DFT results

Compound, Space group, Case, Method, Remark, ω_max(Γ) [cm⁻¹]
In4AsP3, "Pm-3m, no. 221", "ε_[110] = -1%, uniaxial", HSE, without LO-TO splitting, 260
Al4GaAs5, "I-4m2, no. 119", -, GFN1-xTB (tight binding), without LO-TO splitting, 369
InHg2AgS4, "I-42m, no. 121", "ε_[001] = +3%, uniaxial", r²SCAN, without LO-TO splitting, 305
Ag5Hf, "P4/mmm, no. 123", under biaxial strain of +2% in the (001) plane, GGA-PBEsol, without LO-TO splitting, 175
SnSi3O8, P-4, -, rigid-ion Morse (force field), doubtful; without LO-TO splitting, 1081
Zr2V, "P6/mmm, no. 191", -, SevenNet-0 (machine-learned potential), without LO-TO splitting, 197
CoBiSe, Pmn21, -, GGA-PBEsol, without LO-TO splitting, 257
PbLaO2Br, "I4mm, no. 107", -, MACE-MPA-0 (machine-learned potential), without LO-TO splitting, 407
NiV2, "Fmmm, no. 69", under biaxial strain of -1% in the (010) plane, PET-OMat-S (machine-learned potential), without LO-TO splitting, 294
Cd2AlPN4, Pmn21, -, r²SCAN, without LO-TO splitting, 961
AgPtMn, "I4mm, no. 107", -, HSE, without LO-TO splitting, 195
InLuY2Mg2, "P-3m1, no. 164", under biaxial strain of +1.5% in the (0001) plane, HSE, without LO-TO splitting, 242